We ran HSE06 on an O vacancy with added H and OH near the interface of SiO2 on Si(001) (model 2) (Si side of interface 1, d = 0.8 Å) (remark: one site in one model; this method missed its lab check) and found that its isotropic Si-29 hyperfine coupling of the atom with the most spin (charge state +1) is -85.1 MHz. We ran r2SCAN on HSE06 geometries on Zn_i in germanium (lattice fixed at experiment, charge +1, spin S = 1/2, close to Td symmetry) (remark: probably depends on the cell's size) and found that its net spin on all the Ge atoms is 0.77 electrons and its net spin on all the Zn atoms is 0.23 electrons. When a Hf atom (in C14H20HfO; bonded to O, H and 7 C, and to Mo of the surface) of reacted Hf(MeCp)2Me(OMe) (rearranged) on bare (110)-oriented molybdenum surface (coverage = 0.65/nm2) is calculated with r2SCAN ΔSCF on r2SCAN+rVV10 geometries (remark: its lab check passed, but had no case like this; its calibration, in a metal, may not carry over; other products may be lower; less sure for a transition metal in a compound), the core-level Hf 4f7/2 binding energy (from the Fermi level, calibrated to one measured line) is 15.35 eV. We ran rev-vdW-DF2 on ethanol vapor adsorbed on unpassivated Nb(110) (molecular adsorbate, areal density 0.81 nm⁻²) (remark: at best metastable, as a reacted form is lower in r2SCAN+rVV10) and found that its shortest bond from adsorbate O to surface Nb is 2.41 Å. When a Zn atom (bonded to 4 O; 3.25 Å from the defect) at an O vacancy (charge 0; the missing O was bonded to 2 In and 1 Zn; nearest metals In at 1.6 Å, Zn at 1.6 Å, In at 2.1 Å, Zn at 2.9 Å and Zn at 3.2 Å) in amorphous In-Zn oxide (In:Zn = 1:2) is calculated with r2SCAN (remark: such values missed their lab check; a learned potential made the glass), the quadrupole coupling C_Q of ⁶⁷Zn is -20.9 MHz and the field-gradient asymmetry η is 0.23. We ran one-shot HSE06 on r2SCAN+rVV10 orbitals and geometries on an unsupported (-111) nanosheet comprising 6 cationic layers of m-ZrO2 (P21/c) (with 2 H2O taken up on each face, doped with 1 Ge for Zr per 44 Å² cell, dopants in the outermost cation layer) (remark: the same calculation in r2SCAN+rVV10 missed its lab check) and found that its segregation energy from the film's middle (negative if favorable) is -0.676 eV per Ge. When C on O's site next to a vacancy of O in α-Al2O3 (space group R-3c) (net spin 0 μB at charge +2 and 1 μB at charge +1, in a metastable form at charge +1) is calculated with DD-r2SCAN (remark: it has rearranged away from the named sites; a lower electronic state was found; such values missed their lab check), the emission width at 0 K (hole capture at charge +1) is 0.68 eV. We ran DD-RSH-CAM on Be_Ga in gallium(III) phosphide (remark: this method missed its lab check) and found that its highest stable charge is 0.00 e and its lowest stable charge is -1 e. When the reactant complex of the gas-phase protolysis Ir(Me-amd)(CO)2 + HCOOH → Ir(HCOO)(CO)2 + HMe-amd (singlet; HMe-amd: N,N'-dimethylacetamidine, Me-amd: N,N'-dimethylacetamidinate) is calculated with ωB97X-D3(BJ), the H-N distance (bond that the reaction forms) is 3.20 Å and the H-N Mayer bond order (bond that the reaction forms) is 0.00. We ran rev-vdW-DF2//r2SCAN+rVV10 on the removal of one surface atom as Co(g) on 24.6 O atoms nm⁻² on initially bare CoSi2(111) ending in a Si-Co-Si trilayer (surface unit cell of 1.10 nm²) (remark: not checked against measurements; a rebuilt layer, which a real surface needn't reach; an upper bound; the slab may be too thin) and found that its removal energy (at the easiest site found, with any ligands taken from the surface) is 5.48 eV. When Mn on Y's site in cubic Y2O3 (space group Ia-3) (on the Y site with 6 O neighbours at a mean 2.28 Å, net spin 4 μB at charge +2 and 3 μB at charge +1) is calculated with DD-r2SCAN (remark: the same atoms are lower as another defect; the host itself traps this carrier about as well), the transition level above valence band (+2/+1) is 0.85 eV and the transition level below conduction band (+2/+1) is 5.96 eV. We ran rev-vdW-DF2//r2SCAN+rVV10 on the etch step *OH + *OH → *O + H2O(g) (H2O forming from OH and a neighbouring OH; once the site has reacted with 2 HBr) on bare C-type (bixbyite) In2O3(111) (1.78 nm² supercell) (remark: not checked against measurements; the initial surface may have a lower form; the product is barely a minimum) and found that its reverse barrier (from the adsorbed products) is 0.01 eV. When the aqueous cleavage of the Si-N bond of Si(OH)3-NHSiH3 (a cluster model of silicon nitride) by water (4 further explicit waters, in pure water, associative path) is calculated with r2SCAN-D4/SMD//B3LYP-D4 (remark: this method missed its lab check), the Gibbs energy of the reactant complex relative to the separated reactants (25 °C) is 6.9 kJ/mol, the Gibbs energy of the first transition state relative to the separated reactants (Si-O forms, 25 °C) is 68.4 kJ/mol, the Gibbs energy of the first intermediate relative to the separated reactants (adduct, 25 °C) is 63.4 kJ/mol, the Gibbs energy of the second intermediate relative to the separated reactants (adduct, 25 °C) is 68.0 kJ/mol, the Gibbs energy of the third intermediate relative to the separated reactants (adduct, 25 °C) is 21.7 kJ/mol and the Gibbs energy of the fourth transition state relative to the separated reactants (Si-N breaks, 25 °C) is 24.1 kJ/mol. When a nearest-neighbor Si_Ga–H_i pair in gallium(III) nitride (spin magnetic moments of 1 and 0 μB in charge states +1 and 0, respectively) is calculated with HISS (remark: one charge is never the lowest (negative U); the pair isn't bound at some charges; such values missed their lab check), the vertical emission energy if radiative (electron capture at charge +1) is 0.92 eV, the vertical photoionization energy (electron release from charge 0) is 3.67 eV, the vertical emission energy if radiative (hole capture at charge 0) is 0.39 eV and the vertical photoionization energy (hole release from charge +1) is 3.14 eV. When PH3 adsorbed on the Si-terminated (10-11) surface of hexagonal MoSi2 is calculated with r2SCAN+rVV10//rev-vdW-DF2 (remark: the same calculation in rev-vdW-DF2 missed its lab check on binding energies), the harmonic free energy of adsorption at 10 Pa (200 °C) is 0.12 eV, the harmonic free energy of adsorption at 10 Pa (300 °C) is 0.37 eV and the harmonic free energy of adsorption at 10 Pa (400 °C) is 0.61 eV. When an extra Rh atom in amorphous SiOₓ with x = 1.75 (ensemble mean over amorphous models, lowest-energy site in each) is calculated with r2SCAN+rVV10 on r2SCAN geometries (remark: not checked against measurements; the glass is a bond-switching model; charge or spin leaves the guest in some cells; an electronic state is unsure; inside a band), the transition level above valence band (+3/+2) is -1.12 eV. We ran DD-PBE0 on HSE06 geometries on Co on Si's site in zinc-blende SiGe (space group F-43m) (an ordered alloy, charge -2, spin 3/2, about Td symmetry, nucleus: Co with 4 Ge at 2.36 Å, part of the defect and with the most spin) (remark: transition-metal guests' couplings missed their lab check; the orbital term is left out, and may be large) and found that its isotropic ⁵⁹Co hyperfine coupling a is -47.5 MHz and its axial ⁵⁹Co hyperfine coupling b (A∥ = a + 2b) is 0.00 MHz. When Zr on Ga's site next to a vacancy of O in β-Ga2O3 (space group C2/m) (on the Ga site with 6 O neighbours at a mean 2.00 Å and the O site with 3 Ga neighbours at a mean 1.87 Å, net spin 1 μB at charge +2 and 0 μB at charge +1, in a metastable form at charge +2) is calculated with r2SCAN (remark: one charge is never the lowest (negative U); the pair isn't bound at some charges; such barriers missed their lab check, and real ones can be far lower), the classical capture barrier from the configuration-coordinate curves (electron capture at charge +2) is 0.20 eV. We ran LDA on rescaled PBEsol geometries on the (7 11 9) surface plane of cubic titanium mononitride (space group Fm-3m) (stepped surface vicinal to Ti-ended (111), unreconstructed, PBEsol ground-state edge termination at mid-range μ, 3-fold coordinated Ti as least-coordinated atom, 1 more N atom per period than bulk and terraces) (remark: not checked against measurements) and found that its surface energy (chemical potentials midway between the pure elements' limits) is 3.9 J/m2. We ran r2SCAN on Cu_i in C-type lanthana (remark: this charge state isn't settled) and found that its distance from the Cu atom to its nearest neighbour, O (charge -2) is 2.74 Å. When an O atom (bonded to 4 In; 2.83 Å from the defect) at an O vacancy (charge +2; the missing O was bonded to 2 In and 2 Zn; nearest metals Zn at 2.1 Å, In at 2.3 Å, Zn at 2.5 Å, In at 3.0 Å and In at 3.6 Å) in a-In-Zn-O (cation ratio In:Zn = 1:1) is calculated with HSE06 on r2SCAN geometries (remark: such values missed their lab check; a learned potential made the glass; includes a lasting rearrangement of the glass), the quadrupole coupling C_Q of ¹⁷O is -1.43 MHz. When the reaction Cl(g) → Cl(surface) on Cl-covered ZrN(100) at a coverage of 14.3 Cl atoms/nm², starting from the clean surface (surface unit cell of 0.84 nm²) is calculated with rev-vdW-DF2//r2SCAN+rVV10 (remark: not checked against measurements; a rebuilt layer, which a real surface needn't reach; its electronic state is in doubt; the slab may be too thin; this coverage is unstable against its neighbours, or a lower structure was missed), the mean reaction energy (from zero up to this coverage) is -3.56 eV. When the aqueous half-reaction [WOF(OH)3]⁻ + H2O + H⁺ + e⁻ ⇌ [WF(OH)4(H2O)]⁻ is calculated with LC-ωPBE-D3(BJ)/SMD//B3LYP-D4 with no outer waters (remark: the same calculation in ωB97M-V/SMD missed its lab check; the method's mean absolute error on like measurements is 0.44 V), the standard reduction potential vs SHE is -1.16 V. We ran r2SCAN+rVV10 on a free-standing (101) film of 6 cation layers cut from tetragonal (P42/nmc) ZrO2 (indexed on a 3.6 × 3.6 × 5.2 Å cell, bare, doped with 1 Si for Zr per 45 Å² cell, dopants in the middle layers) (remark: not checked against measurements) and found that its mean change on doping in the bond vectors of cation layer 1 (counted from the surface, mean of both faces) is 0.12 Å, its mean change on doping in the bond vectors of cation layer 2 (counted from the surface, mean of both faces) is 0.15 Å and its mean change on doping in the bond vectors of cation layer 3 (counted from the surface, mean of both faces) is 0.26 Å. When interstitial N in Pt2Al3 (space group P-3m1) (having pushed one Pt off its site) is calculated with PBEsol (remark: not checked against measurements; a lower pair with a displaced host atom isn't counted), the formation energy relative to that of N's most stable site (extreme Pt-rich limit, where a native defect costs no energy) is 0.00 eV, the formation energy relative to that of N's most stable site (extreme Al-rich limit, where a native defect costs no energy) is 1.70 eV and the formation energy relative to that of N's most stable site (chemical potentials midway between their two extremes) is 0.58 eV. We ran r2SCAN on a nearest-neighbor N_O–N_O pair in alpha-quartz silicon dioxide (minimum-energy configuration at every charge state) (remark: the supercell may bias an open shell's anisotropy; depends on the cell's size; not checked against measurements) and found that its lowest principal value of the elastic dipole (positive if it expands the crystal) (charge +1, Fermi level at the valence band top) is -13.6 eV, its middle principal value of the elastic dipole (positive if it expands the crystal) (charge +1, Fermi level at the valence band top) is -6.6 eV and its highest principal value of the elastic dipole (positive if it expands the crystal) (charge +1, Fermi level at the valence band top) is 3.0 eV. We ran r2SCAN+rVV10 on r2SCAN geometries on an extra Ca atom in amorphous La2Si2O7 (mean over cells' lowest sites) (remark: not checked against measurements; a learned potential made the glass; a charge between them is left out, as it didn't stay on the guest) and found that its transition level above valence band (+2/0) is 4.08 eV. When cubic cadmium telluride (space group F-43m) (under uniaxial tension along [221], all other stress components relaxed) is calculated with PBEsol (remark: not checked against measurements), the engineering tensile strain at the peak stress is 20 %. When Ag_Si in 3C-silicon carbide (spin magnetic moments of 2 and 1 μB in charge states -1 and -2, respectively) is calculated with HSE06 (remark: the spin is unsure; such values missed their lab check), the relaxation energy (charge -1, from the geometry of charge -2) is 0.26 eV, the Huang Rhys factor (charge -1, from the geometry of charge -2) is 4.0, the effective phonon energy (charge -1, along the -1/-2 configuration coordinate) is 53 meV, the relaxation energy (charge -2, from the geometry of charge -1) is 0.26 eV, the Huang Rhys factor (charge -2, from the geometry of charge -1) is 3.9 and the effective phonon energy (charge -2, along the -1/-2 configuration coordinate) is 56 meV. When an In atom (bonded to 5 O; 3.43 Å from the defect) at an O vacancy with one H 4.2 Å away (charge -1; as H on metal; the missing O was bonded to 2 In and 1 Zn; the metals nearest to the vacant site are In at 1.6 Å, In at 1.8 Å, Zn at 2.2 Å, Zn at 2.6 Å and In at 3.4 Å) in a-InGaZnO4 at a low density of 5.24 g/cm³ is calculated with r2SCAN (remark: such values missed their lab check, which had only other elements; a learned potential made the glass; metals trap two of the electrons, and in HSE06 such forms are almost never as stable as charge +1), the quadrupole coupling C_Q of ¹¹⁵In is 105 MHz and the field-gradient asymmetry η is 0.08. We ran LDA on a 6L WS2 stack with AbA BcB AbA CaC BcB CaC stacking (sites labeled bottom to top, uppercase for anions and lowercase for cations) (remark: not checked against measurements; the LDA lacks long-range dispersion) and found that its interlayer binding energy (per interface) is 12.09 meV/Å². We ran RPBE at r2SCAN's lattice on Mg on C's site next to N on C's site in C (space group Fd-3m) (charge -1, C3v symmetry, atom: the defect's N, with 3 C and 1 Mg as neighbours) and found that its single-atom (Einstein) wavenumber (stiffest axis, with all other atoms held) is 930 cm-1.